First-principles data

diffusion of the interstitial O along the (114)[1-10] symmetric tilt grain boundary in C11b WSi2
functional: PBEsol
remark: not checked against measurements
migration barrier (along [1-10]): 1.79 eV
migration barrier (along [22-1]): 1.79 eV
migration barrier in the easiest direction minus the bulk's: 0.83 eV
migration barrier in the easiest direction minus the bulk's, plus the segregation energy: -1.63 eV

diffusion of the pair of substitutional Ta and a vacancy on Al sites along the Σ3 (112)[1-10] symmetric tilt grain boundary in L12 Al3Sc
functional: r2SCAN
remark: not checked against measurements
migration barrier (along [1-10]): 2.80 eV
migration barrier (along [11-1]): 2.72 eV
migration barrier in the easiest direction minus the bulk's: 1.15 eV
migration barrier in the easiest direction minus the bulk's, plus the segregation energy: -0.61 eV

Nb2N [P-31m, No. 162], vacancy-mediated gold diffusion, occupying the Nb lattice site, associated with a missing Nb atom
functional: optB86b-vdW on r2SCAN geometries
remark: not checked against measurements; activation energies built on it missed their lab check
migration barrier (within the (001) plane): 3.43 eV
upper bound on the migration barrier (in all three dimensions): 3.62 eV
top of the highest hop in which the guest moves (above the lowest guest-vacancy pair): 0.82 eV

diffusion of the interstitial H in bulk WC-type TaN
functional: RPBE
remark: not checked against measurements
migration barrier: 1.89 eV

MoC [P-6m2, No. 187], interstitial tantalum diffusion
functional: optB86b-vdW on r2SCAN geometries
remark: not checked against measurements; a lower path may be missing
migration barrier (within the (001) plane): 4.07 eV
upper bound on the migration barrier (in all three dimensions): 4.19 eV
solution energy at the highest saddle (against bulk Ta): 12.31 eV
migration barrier as a true interstitial, never resting on a host atom's site: 3.60 eV

cubic Y2O3 [Ia-3, No. 206], vacancy-assisted diffusion of substitutional sulfur on oxygen sites, path: the lowest for long-range travel, charge +2
functional: HSE06
remark: not checked against measurements
migration barrier: 2.86 eV

Ta4N5 [I4/m], Sn migration by the interstitial mechanism
functional: PBEsol on r2SCAN geometries
remark: not checked against measurements
migration barrier (along [001]): 4.79 eV
upper bound on the migration barrier (in all three dimensions): 5.41 eV
solution energy at the highest saddle (against bulk Sn): 10.19 eV

diffusion of the interstitial H along the (112)[1-10] symmetric tilt grain boundary in θ-CuAl2
functional: r2SCAN
remark: not checked against measurements
migration barrier (along [1-10]): 0.79 eV
migration barrier (along [11-1]): 0.71 eV
migration barrier in the easiest direction minus the bulk's: 0.61 eV
migration barrier in the easiest direction minus the bulk's, plus the segregation energy: 0.48 eV

Nb [Im-3m, No. 229], vacancy-mediated silver diffusion, occupying the Nb lattice site, associated with a missing Nb atom
functional: optB86b-vdW on r2SCAN geometries
remark: not checked against measurements
migration barrier (in all three dimensions): 0.84 eV
top of the highest hop in which the guest moves (above the lowest guest-vacancy pair): 0.84 eV
solute-vacancy binding energy (positive if they attract): 0.19 eV

Nb4N3 [I4/mmm], Ga migration by the interstitial mechanism
functional: r2SCAN
remark: not checked against measurements
migration barrier (within the (001) plane): 3.45 eV
upper bound on the migration barrier (in all three dimensions): 4.56 eV
solution energy at the highest saddle (against bulk Ga): 7.34 eV

MoN [Pnma, No. 62], vacancy-mediated cadmium diffusion, on the Mo site, paired with a V_Mo, axes b < c < a
functional: RPBE on r2SCAN geometries
remark: not checked against measurements; the perfect host can distort, which makes this less sure; a structure wasn't relaxed in its final electronic state; activation energies built on it missed their lab check
migration barrier (along [010]): 3.09 eV
upper bound on the migration barrier (within the (100) plane): 3.19 eV
upper bound on the migration barrier (in all three dimensions): 3.52 eV
top of the highest hop in which the guest moves (above the lowest guest-vacancy pair): 0.30 eV

NiSi2 [Fm-3m, No. 225], vacancy-mediated platinum diffusion, occupying the Si lattice site, associated with a missing Si atom
functional: RPBE on r2SCAN geometries
remark: not checked against measurements; a lower, disordered structure isn't counted; an upper bound; activation energies built on it missed their lab check
migration barrier (in all three dimensions): 1.47 eV
top of the highest hop in which the guest moves (above the lowest guest-vacancy pair): 0.70 eV